Calculations on Ti substituting for Al at the Σ3 (112)[1-10] symmetric tilt grain boundary in RuAl with the CsCl structure (one solute atom per 0.87 nm²) with r²SCAN (remark: not checked against measurements; the host has moments that may be an artifact) yield a segregation energy from a substitutional site in bulk RuAl (negative if bound) (most stable site) of -0.10 eV. With r²SCAN-D4//ωB97X-D3(BJ), we obtain for the gas-phase dissociative electron attachment e⁻ + Nb(O)Me2 → Nb(O)Me + CH3⁻ (remark: not checked against measurements) a thermochemical threshold energy at 0 K of 2.98 eV. Calculations on the reaction Ge-H* + MoO2Cl2 → Ge-MoO2Cl* + HCl (ligand exchange on a hydrogen-ended surface) on Ge(111), with one H on each top Ge atom (1.25 nm² cell) with transition-state theory on rev-vdW-DF2//r²SCAN+rVV10 (remark: not checked against measurements) yield a log10 of the rate of crossing the barrier in s⁻¹ (from the gas at 1 Torr, per free site, 100 °C) of -10.5, a log10 of the rate of crossing the barrier in s⁻¹ (from the gas at 1 Torr, per free site, 200 °C) of -8.0, a log10 of the rate of crossing the barrier in s⁻¹ (from the gas at 1 Torr, per free site, 300 °C) of -6.4, a log10 of the rate of crossing the barrier in s⁻¹ (from the gas at 1 Torr, per free site, 400 °C) of -5.2, a log10 of the rate constant of crossing the barrier in s⁻¹ (from the adsorbed state, 100 °C) of -1.9 and a log10 of the rate constant of crossing the barrier in s⁻¹ (from the adsorbed state, 200 °C) of 1.2. Calculations on the Σ25 (430)[001] symmetric tilt grain boundary in fcc Ag with GGA-PBEsol (remark: the same calculation in r2SCAN missed its lab check; may depend on the cell's size) yield a grain boundary energy of 0.496 J/m².